Simulation summary

Task: estimate the PBEsol ΔSCF on r²SCAN+rVV10 geometries result for a C atom (bonded to 3 H and C; 1.9 Å above the adsorbate-free surface's top heavy atom; one of 2 alike) of intact adsorbed AlEt3 on bare m-HfO2(-111) surface (adsorbate coverage of 0.76 per nm²) (remark: its lab check passed, but had no case like this).
Answer: core-level C 1s binding energy (from the vacuum level of the adsorbate-free surface, calibrated to one measured line) 289.68 eV

Task: estimate the RPBE ΔSCF on r²SCAN+rVV10 geometries result for a C atom (in C14H16Ru; bonded to H, 2 C and Ru, and to Ru of the surface) of reacted Ru(EtCp)2 (split into C14H16Ru (on Ru) and 2 × H (on Ru)) on Ru(0001) (clean surface) (adsorbate coverage of 0.99 per nm²) (remark: its lab check passed, but had no case like this; other products may be lower).
Answer: core-level C 1s binding energy (from the Fermi level, calibrated to one measured line) 284.47 eV

Task: estimate the PBEsol ΔSCF on r²SCAN+rVV10 geometries result for a C atom (in C2H6NSi; bonded to 2 H, N and Si) of the adsorbed product of the step O-SiH(NMe2)2* → O-SiH(NMeCH2)* + HNMe2 (earlier: SiH(NMe2)3 binds at O-H and loses NMe2 as HNMe2) on a-SiO2 (4.1 OH/nm²) (adsorbate coverage of 0.69 per nm²) (remark: its lab check passed, but had no case like this; one small patch, and a learned potential made the glass; the surface is metastable, as it has a lower form; the product may have lower forms).
Answer: core-level C 1s binding energy (from the vacuum level of the adsorbate-free surface, calibrated to one measured line) 290.89 eV

Q: What does r²SCAN ΔSCF on r²SCAN+rVV10 geometries give for a C atom (in C9H24HfN3; bonded to 3 H and C; one of 3 alike) of the adsorbed product of the step Si-H* + Hf(NEtMe)4 → Si-Hf(NEtMe)3* + HNEtMe on H–Si(100)(2×1) with one Si–H bond per dimer atom (adsorbate coverage of 0.85 per nm²) (remark: its lab check passed, but had no case like this; the product may have lower forms)?
A: The core-level C 1s binding energy (from the vacuum level of the adsorbate-free surface, calibrated to one measured line) is 290.09 eV.